Simulation summary

* CH<sub>3</sub>* + SiCl<sub>3</sub>* formation from SiCl<sub>3</sub>CH<sub>3</sub>* on the (210) plane of TiSi with a terminating Si layer (unit cell edges b < c < a): r²SCAN+rVV10//rev-vdW-DF2 (remark: not checked against measurements) energy of reaction with all species adsorbed separately -0.43 eV
* Ga<sub>2</sub>O<sub>3</sub> in the amorphous state, Ga atom (neighbours O at 1.88, 1.91, 1.95, 1.95 and 2.06 Å; nearest metal Ga at 2.87 Å; 3.17 Å from the defect) at interstitial H (charge 0; as unbonded H; nearest metals Ga at 2.6 Å, Ga at 2.9 Å, Ga at 2.9 Å, Ga at 2.9 Å and Ga at 3.0 Å): r2SCAN (remark: a learned potential made the glass; the structure isn't a minimum in HSE06; this form is never the stable one in HSE06) s-projected atomic spin population (PAW sphere) -0.001 electrons, p spin population ρ<sub>p</sub> inside the atom's PAW sphere -0.001 electrons, on-site d spin population (PAW sphere) 0.000 electrons
* gaseous Pt(MeCp)⁺, singlet, cation of: (methylcyclopentadienyl)platinum: B2GP-PLYP-D3(BJ)//ωB97X-D3(BJ) singlet–triplet splitting ΔE<sub>ST</sub> (triplet minus singlet, no ZPE) 0.39 eV
* vacant O site with 2 additional H near the a-SiO<sub>2</sub>/a-InGaZnO<sub>4</sub> interface (model #2), 1.3 Å from interface 2 on the amorphous InGaZnO<sub>4</sub> side: HSE06 (remark: one site in one model; one charge is only metastable; the passivant doesn't stay bonded at the defect; this method missed its lab check) defect level (+2/+1) above E<sub>V</sub> of a-InGaZnO<sub>4</sub> 4.70 eV